When GaAlAs2 (P-4m2) with C on 6.25% of the Ga sites (6.8×10²⁰ cm⁻³) (ordered alloy, periodic array of neutral dopants, at the undoped r2SCAN lattice, site symmetry -42m) is calculated with r2SCAN meta-GGA (remark: not checked against measurements), the avg. NN bond length at the C atom is 2.167 Å, the C off-center displacement is 0.00 Å, the total moment μ$_{tot}$ per dopant is 0.77 μ_B and the mean bond distance between the atom to be replaced and its first neighbours in the perfect host crystal is 2.460 Å.

We ran transition-state theory on RPBE with r2SCAN+rVV10's prefactor on a single Rh adatom at an A step (with a square microfacet) of Os(0001) (remark: the same calculation in r2SCAN+rVV10 missed its lab check on barriers) and found that its interlayer mass-transport rate per path, hopping mechanism, downward, at 25 °C is 36 s⁻¹, its interlayer mass-transport rate per path, hopping mechanism, downward, at 100 °C is 5600 s⁻¹, its interlayer mass-transport rate per path, hopping mechanism, downward, at 250 °C is 1.8e+06 s⁻¹ and its interlayer mass-transport rate per path, hopping mechanism, downward, at 400 °C is 4.3e+07 s⁻¹.

When a C atom (bonded to H and 2 C, and to Ta of the surface; C-C 1.37 to 1.48 Å, C-surface Ta 2.82 Å; one of 4 alike) of intact adsorbed benzene on bare cubic TaN(100), distorted (coverage 0.65 per nm²) is calculated with r2SCAN on r2SCAN+rVV10 geometries (remark: the thin slab distorts; the surface is metastable, as it has a lower form), the Bader charge on C in the ground state is -0.16 e, the C Bader charge (core-hole state, incl. hole charge) is -1.25 e, the screening electrons gained by the adsorbate with the core hole (Bader count, which overstates charge transfer) is 0.75 and the range of initial-state C 1s core-level shifts among like atoms (max − min) is 0.07 eV.

We ran G0W0@ωB97X-D3(BJ)//ωB97X-D3(BJ) on gaseous RuF4 (name: ruthenium tetrafluoride) (remark: not checked against measurements) and found that its binding energy of occupied level 1, counted from the highest, with levels of like energy grouped is 13.0 eV, its binding energy of occupied level 2, counted from the highest, with levels of like energy grouped is 13.3 eV, its binding energy of occupied level 3, counted from the highest, with levels of like energy grouped is 13.9 eV, its binding energy of occupied level 4, counted from the highest, with levels of like energy grouped is 14.3 eV, its binding energy of occupied level 5, counted from the highest, with levels of like energy grouped is 14.7 eV and its binding energy of occupied level 6, counted from the highest, with levels of like energy grouped is 15.1 eV.

We ran r2SCAN+rVV10 on a-HfO$_{2}$ (6.7 OH/nm²) with 1.7 HCl/nm² adsorbed (surface unit cell of 1.20 nm²) (remark: a rebuilt layer, which a real surface needn't reach; one patch of a glass that a learned potential made) and found that its broken back-bond count per simulation cell is 4.

When an MFM capacitor at 0 V (ferroelectric: tetragonal P4mm KNbO$_{3}$ (001), both electrodes: Pt (001)) (16 cation planes thick, ending in NbO$_{2}$ below and KO above, fcc Pt strained to fit the film, abrupt single-domain model, polarized toward the top interface) is calculated with HSE06 band edges on the r2SCAN+rVV10 line-up (remark: this method missed its lab check; a band edge is near the Fermi level in r2SCAN+rVV10, so carriers may spill into the film), the electron barrier height for polarization directed away from the interface is 0.29 eV, the Φ$_{n}$ (P pointing toward the interface) is 0.27 eV, the E$_{F}$ − E$_{V}$ at the interface that the polarisation points away from is 2.62 eV and the Schottky barrier for holes Φ$_{Bp}$ (P toward the contact) is 2.64 eV.

When an O interstitial (O$_{i}$) in ZrSi$_{2}$ [#63] (O$_{2}$ partial pressure of 1 bar, provided no compound precipitates) is calculated with RPBE on rescaled r2SCAN geometries (remark: not checked against measurements; beyond the dilute limit, so only a formal value), the log₁₀ solubility of O (O/host atomic ratio) at 100 °C is 6.7, the log₁₀ solubility of O (O/host atomic ratio) at 400 °C is 1.6 and the log₁₀ solubility of O (O/host atomic ratio) at 800 °C is -0.7.

When the reaction IrCp(CO)2* → Ir(CO)2* + (Cp)* on Ir(211) precovered with 5.5 H per nm² (1.82 nm² surface supercell) is calculated with rev-vdW-DF2 (remark: this method missed its lab check on clean surfaces' barriers; the saddle is mainly another motion than the bond's breaking; the clean surface's value is doubtful), the change in transition-state energy from the clean surface, with both energies relative to the gas is 1.50 eV.

When Ge-site Cr (CrGe) in Ge$_{4}$Se$_{3}$S [#2] (ordered alloy, 2i site coordinated by 1 S and 2 Se, mean distance 2.53 Å) is calculated with r2SCAN+rVV10 with HSE06 band edges (remark: such peaks were too low in GaN; this method missed its lab check on levels), the PL band maximum ħω_max for radiative capture of a VBM hole in charge state -1 is 0.92 eV.

When O-site N next to Zn-site Ag (NO–AgZn) in wurtzite ZnO [#186] (ground-state structure at each charge state q) is calculated with HSE06 hybrid DFT (remark: not checked against measurements), the charge-state -1 relaxation volume, Fermi level pinned to the valence band edge is 7.9 Å³, the relaxation volume of the defect with charge -1, electron chemical potential at the CBM is 5.3 Å³, the strain derivative of the defect formation energy, dE_f/dε, for biaxial tension in the (001) plane, q = -1, E$_{F}$ at the VBM is -104 meV/% and the dE_f/dε (uniaxial stress ∥ [100], tensile ε > 0, q = -1, E$_{F}$ = E$_{VBM}$) is -29 meV/%.

We ran RPBE//r2SCAN+rVV10 on the etch step (*N)3SiF + HF(g) + HF(g) → (*N)2SiF2 + *NH + HF(g) (HF breaking the Si-N back bond, with a second HF as the proton's relay) on amorphous Si3N4 with 4.3 NH2 and 4.3 NH per nm² (at the Si that starts bonded to F at 1.60, N at 1.73, N at 1.76 and N at 1.78 Å, whose 1.78 Å bond breaks, 1.16 nm² cell) (remark: r2SCAN+rVV10 missed its lab check on barriers; a higher saddle may lie on the way; a proton is already shared or passed in the adsorbed state; its edge-sharing tetrahedra may be unusually reactive; one patch of a glass that a learned potential made; one site of one small amorphous model; the surface is metastable, as it has a lower form) and found that its reaction barrier measured from the adsorbed initial state is 0.92 eV.

When P solute atom at an Ag lattice site, coherent TB on (111), in Ag [#225] (referenced to the corresponding site in the bulk crystal) is calculated with RPBE on rescaled r2SCAN geometries (VASP) (remark: not checked against measurements), the segregation energy in a hexagonally stacked layer 0.0 Å from the fault centre is -0.015 eV and the relative energy of the site with local cubic stacking at a distance of 2.4 Å from the middle of the fault is -0.007 eV.

We ran RPBE//r2SCAN+rVV10 on the reaction HF(g) → F(surface) + 1/2 H2(g) on F adsorbed on clean HfN(100), coverage 1.2 nm⁻² (surface unit cell of 0.81 nm²) (remark: not checked against measurements) and found that its integral reaction energy at this coverage, averaged from zero coverage is -2.31 eV.

When the elementary step Al(C$_{2}$H$_{5}$)$_{2}$I* → Al(C$_{2}$H$_{5}$)I* + C$_{2}$H$_{5}$* over Al/Cu-terminated CuAl$_{2}$(101) (θ phase) is calculated with RPBE//rev-vdW-DF2 (remark: this method puts whole depositions too far uphill; a bond is so stretched that an adsorbate may be little more than its pieces), the energy of reaction with all species adsorbed separately is -0.01 eV.

We ran r2SCAN meta-GGA on an O atom (neighbours Ga at 1.82 Å (which has 4 O), Ga at 1.87 Å (4 O), Ga at 2.11 Å (6 O)) in amorphous Ga$_{2}$O$_{3}$ (non-defective cell, melt-quench realization 5) (remark: not checked against measurements; a learned potential made the glass) and found that its initial-state O 1s core-level shift (CLS) from the mean O binding energy in the defect-free film is 0.31 eV.

We ran r2SCAN+rVV10 on the reaction Ta-O-H* + TiCl4 → Ta-O-TiCl3* + HCl (next cycle's ligand exchange; following O-H* + TaCl5 → O-TaCl4* + HCl and then O-TaCl4* + H2O → O-TaCl3(OH)* + HCl and then O-TaCl3(OH)* + H2O → O-TaCl2(OH)2* + HCl and then O-TaCl2(OH)2* + H2O → O-TaCl(OH)3* + HCl and then O-TaCl(OH)3* + H2O → O-Ta(OH)4* + HCl; the grafted Ta is bonded to one O and one OH of the surface) on α-cristobalite SiO$_{2}$(101) surface with 4.9 single silanol groups/nm² (1.63 nm² surface cell) (remark: this method missed its lab check on barriers) and found that its ΔE‡ relative to the adsorbed reactants is 0.91 eV, its relative energy of the TS (separated reactants = 0) is -0.53 eV and its reverse barrier from the adsorbed products is 0.24 eV.

We ran binary-encounter-Bethe (BEB) theory on G0W0 levels//ωB97X-D3(BJ) on gaseous Rh(acac) (name: (acetylacetonato)rhodium) (remark: not checked against measurements; a ground state's spin is unsure; spin-contaminated) and found that its maximum of the total ionization cross section σ$_{ion}$(E) for electron collisions is 24.6 Å² and its peak position of the electron-impact ionization cross section is 76 eV.

We ran r2SCAN + one-dimensional multiphonon theory with HSE06 coupling on Zr-site Sb (SbZr) in monoclinic ZrO$_{2}$ (μ$_{tot}$(q = +1) = 0 μB, μ$_{tot}$(q = 0) = 1 μB) (remark: one charge is never the lowest (negative U); the host also self-traps holes; such values missed their lab check badly, and real capture can be far faster) and found that its hole-capture cross section of the 0 charge state at room temperature, direct multiphonon process is 1.1e-20 cm².

We ran DFT (PBEsol) on the band of the symmetric N-H stretch of hydrogen-bonded NH2 bonded to Al (2 modes per cell) at the reacting site after the step N-H* + N-Hf(NH2)3* → (N)2Hf(NH2)2* + NH3 (earlier: HfCl4 binds at N-H and loses Cl as HCl, then NH3 replaces the grafted group's Cl with NH2, releasing HCl (three times)) on AlN(10-10), with one NH2 on each top Al and one H on each top N (0.9 nm² cell) (remark: the product may have lower forms) and found that its mean bond length ⟨r⟩ of the stretching bonds is 1.027 Å.

When the cleavage of the Ge–Si bond by aqueous NH$_{2}$O⁻ in the Ge(SiH$_{3}$)$_{2}$(OH)-SiH$_{3}$ cluster model of SiGe (explicit solvation by 3 further H2O, 1 mol dm⁻³ etchant, by an associative mechanism) is calculated with ωB97M-V/SMD//B3LYP-D4 (remark: this method missed its lab check), the Gibbs energy change ΔG for forming the prereaction complex from the separated reactants at 25 °C is 2.0 kJ mol⁻¹, the free energy of TS1 (Ge–O formation with H transfer) relative to the isolated reactants at 25 °C is 15.4 kJ mol⁻¹, the relative free energy ΔG of the adduct IM1 at 25 °C (separated reactants taken as zero) is 8.3 kJ mol⁻¹, the ΔG of the second intermediate vs. separated reactants (bond broken, new group bound to the center, 25 °C) is 71.2 kJ mol⁻¹, the ΔG(TS3, H transfer) vs. separated reactants at 25 °C is 85.0 kJ mol⁻¹ and the G(product complex) − G(separated reactants) at 25 °C is -4.2 kJ mol⁻¹.

We ran r2SCAN molecular dynamics on the recoil ejection of MoS from the surface of initially bare Mo(110), then modified (added S: 4.8 per nm²) (kick along the outward normal to the group MoS as a whole with ligands that it shared with its neighbours, which has 10 Mo-Mo, 1 Mo-S and 2 S-Mo bonds to the surface and whose Mo lies 1.74 Å below the highest atom, 0.84 nm² cell at 0 K, one trajectory after a recoil of 11.47 eV) and found that its surface-normal KE of MoS at 13.99 fs is 9.73 eV, its surface-normal KE of MoS at 27.81 fs is 7.67 eV, its surface-normal KE of MoS at 42.6 fs is 6.08 eV, its surface-normal KE of MoS at 59.45 fs is 4.81 eV, its surface-normal KE of MoS at 79.73 fs is 3.59 eV and its surface-normal KE of MoS at 105.84 fs is 2.42 eV.

When Ir migration by the vacancy mechanism in Nb4N3 [I4/mmm] (on Nb's site, paired with a vacancy of Nb) is calculated with RPBE on r2SCAN geometries (remark: the same calculation in r2SCAN missed its lab check), the diffusion activation energy at constant vacancy concentration is 2.91 eV.

We ran r2SCAN meta-GGA on polar orthorhombic (Pca21) HfO2 with Mg on 6.25% of the cation sites and compensating vacancies on 3.12% of the O sites ((001) film at -2% biaxial strain, one quasi-random Hf30Mg2O62 cell, uniform polarization reversal with the polar and spacer layers swapping roles) (remark: the same calculation in r2SCAN+rVV10 missed its lab check; real films switch at far lower fields) and found that its intrinsic coercive field from the maximum slope of the switching path, forward is 13.2 MV/cm and its theoretical intrinsic coercivity from the steepest slope of the polarization-reversal path, backward is 7.6 MV/cm.

When an N atom (bonded to 2 H and Si, and to Cu of the surface) of intact adsorbed SiMe3(NH2) on bare Cu(111) surface (θ = 1.14 nm⁻²) is calculated with PBEsol ΔSCF on r2SCAN+rVV10 geometries (remark: not checked against measurements), the core-level N 1s binding-energy shift (relative to N bonded to 2 H and Si in gaseous SiMe3(NH2), after adding the adsorbate-free surface's work function) is -0.31 eV.